Simulation summary

compound & symmetry & system & method & remark & result \\
\hline
interstitial Ni atom in organosilicate glass (SiCOH) with CH3:Si = 1:1 & - & q = 0, average of the lowest-energy sites of the cells & PBEsol on r²SCAN geometries & not checked against measurements; the glass is a bond-switching model & solution energy (against bulk Ni) 2.82 eV; solution energy (against a free Ni atom) -2.64 eV \\
Mo2C & Pbcn & Rh on C's site & PBEsol on r²SCAN geometries & not checked against measurements & solution energy (against bulk Rh and diamond) 5.08 eV \\
orthorhombic zirconium disilicide & Cmcm, #63 & $\mathrm{P_{i}}$, lowest-energy site, P referenced to gas-phase P2 & PBEsol on rescaled r²SCAN geometries & not checked against measurements & solution energy (without zero-point energy) 1.74 eV; solution energy (with zero-point energy from r2SCAN) 1.77 eV \\
hexagonal vanadium disilicide & P6$_{2}$22, #180 & carbon trapped by the silicon vacancy, C uptake from CH$_{4}$ with H$_{2}$ evolution, at a site bordered by 5 Si and 5 V, counting the cost of creating the vacancy by moving one Si to its elemental phase & RPBE on rescaled r²SCAN geometries & not checked against measurements & solution energy (without zero-point energy) 4.56 eV; solution energy (with zero-point energy from r2SCAN) 3.96 eV \\